We ran PET-OMAD-S (machine-learned potential) on Ga2AlBAs4 (P3m1) (under uniaxial strain of -3% in the [1-100] direction) (remark: without LO-TO splitting) and found that its highest Γ-point phonon frequency is 598 cm^-1.

We ran PET-MAD-S 1.6 (machine-learned potential) on 21R-SiC (+1.6% isotropic strain within the (0001) plane) and found that its elastic strain energy is 8.871 meV/atom and its direction-averaged in-plane stress σip (positive for tension) is 8.322 GPa.

We ran PBE on BaHI (P4/nmm) (+1.12% shear, axes [100] and [001]) and found that its calculated E_gap is 3.27 eV.

We ran PBEsol on NaCoZr2F11 (C2/m) (+2% uniaxial strain along [010], other dimensions held) and found that its net spin moment is 0.20 μ_B/atom.